Calculations on LuNaSSe (I41md) with PBE+D3 yield a hole effective mass (harmonic mean over directions) of 0.509 m₀.
Calculations on KTlCl2 (P-3m1) with PBEsol yield a hole effective mass (harmonic mean over directions) of 1.186 m₀, a Hill-averaged shear modulus GH of 8.18 GPa, a VRH Young's modulus of 21.68 GPa, a second-order elastic constant C11 of 26.25 GPa and a second-order elastic constant C12 of 16.52 GPa.
With PBE, we obtain for K4NaAgCl6 (Cmmm) (applied [010]–[001] shear of +1.12%) (remark: doubtful) a hole effective mass (harmonic mean over directions) of 1.905 m₀.
With mBJ, we obtain for natrite (Na2CO3) (+1% [001] uniaxial strain) (remark: doubtful) a hole effective mass (harmonic mean over directions) of 4.227 m₀.
Calculations on Sr2Ca2Sb2O (Imm2) with PBE yield a hole effective mass (harmonic mean over directions) of 0.260 m₀.
With LDA, we obtain for LaScBr4Cl2 (Pm) (-1.5% [001] uniaxial strain) (remark: doubtful: the cell may not be fully relaxed) a hole effective mass (harmonic mean over directions) of 2.554 m₀.
Calculations on AlNbO4 (P-4m2) (10 GPa) with MS2 (remark: doubtful) yield a hole effective mass (harmonic mean over directions) of 1.071 m₀.
With LDA, we obtain for Ge8SSe3Te4 (Pm) (+1.6% [010] uniaxial strain) a hole effective mass (harmonic mean over directions) of 0.324 m₀.
With PBE, we obtain for BePdF6 (R-3) a hole effective mass (harmonic mean over directions) of 3.164 m₀.
Calculations on YGe2SbTe5 (P3m1) (4 GPa) with PBE yield a hole effective mass (harmonic mean over directions) of 0.069 m₀.
Calculations on ScAlSi2O7 (C2) with mBJ (remark: doubtful) yield a hole effective mass (harmonic mean over directions) of 3.443 m₀.
With PBE, we obtain for Li2CdSiO4 (C2/m) (ε_biax = +1.2% in the (001) plane) a hole effective mass (harmonic mean over directions) of 1.326 m₀, an elastic strain energy of 1.798 meV per atom and a half-trace of the in-plane stress tensor (compression negative) of 2.319 GPa.
With PBE+SOC, we obtain for Li2AsPS6 (Cm) (ε_biax = +2% in the (100) plane) (remark: doubtful) a hole effective mass (harmonic mean over directions) of 1.130 m₀.
With PBE, we obtain for Al3PAsSb (Cm) (remark: doubtful) a hole effective mass (harmonic mean over directions) of 0.412 m₀.
With r²SCAN, we obtain for wurtzite Si0.5Ge0.5 (P63mc) a hole effective mass (harmonic mean over directions) of 0.180 m₀.
With SCAN, we obtain for YScN2 (Fd-3m) a hole effective mass (harmonic mean over directions) of 0.362 m₀.
Calculations on Mg4As2O9 (P-3) with PBE (remark: doubtful) yield a hole effective mass (harmonic mean over directions) of 2.371 m₀.
Calculations on TiSiO4 (P2) with r2SCAN+D3(BJ) (remark: doubtful) yield a hole effective mass (harmonic mean over directions) of 3.124 m₀.
With SCAN, we obtain for Sc2Se2Te (R3m) a hole effective mass (harmonic mean over directions) of 0.439 m₀.
Calculations on Ag2Nb8O21 (C2/m) with r²SCAN yield a hole effective mass (harmonic mean over directions) of 2.518 m₀.
With LDA, we obtain for LiCaP (P-62m) a hole effective mass (harmonic mean over directions) of 0.308 m₀.
Calculations on KMgLuH6 (P3m1) with PBEsol yield a hole effective mass (harmonic mean over directions) of 0.336 m₀.
With PBE, we obtain for Zn4SSe2Te (Pmm2) (-2% [100] uniaxial strain) (remark: doubtful) a hole effective mass (harmonic mean over directions) of 0.255 m₀.
With PBE, we obtain for ordered PbS0.5Se0.5 (P-4m2) (remark: doubtful) a hole effective mass (harmonic mean over directions) of 0.610 m₀.
Calculations on MgGeN2 (P21/c) (+1% biaxial strain in the (010) plane) with PBEsol (remark: doubtful) yield a hole effective mass (harmonic mean over directions) of 0.956 m₀.
With PBEsol, we obtain for KCrP2O7 (C2) (lattice parameters set to KCrAs2O7 values) (remark: doubtful) a hole effective mass (harmonic mean over directions) of 5.927 m₀.
With PBEsol, we obtain for NaMg4LaP4 (P2/m) a hole effective mass (harmonic mean over directions) of 0.356 m₀, a Hill-averaged shear modulus GH of 38.13 GPa and a VRH Young's modulus of 93.90 GPa.
With PBE, we obtain for Cu2InAlO4 (C2/m) (remark: doubtful) a hole effective mass (harmonic mean over directions) of 2.951 m₀.
Calculations on CaSc2SnO6 (R-3) with PBE yield a hole effective mass (harmonic mean over directions) of 2.646 m₀, a Hill-averaged shear modulus GH of 67.22 GPa, a VRH Young's modulus of 170.7 GPa, a second-order elastic constant C11 of 244.9 GPa and a second-order elastic constant C12 of 92.39 GPa.
With PBEsol, we obtain for ordered Ge0.5Si0.5O2 (C2221) a hole effective mass (harmonic mean over directions) of 2.542 m₀.
Calculations on Sb2SiO5 (Cmc21) with PBE yield a hole effective mass (harmonic mean over directions) of 2.056 m₀.
Calculations on BaB2S4 (Cc) (+2.4% biaxial strain in the (100) plane) with r²SCAN yield a hole effective mass (harmonic mean over directions) of 1.922 m₀.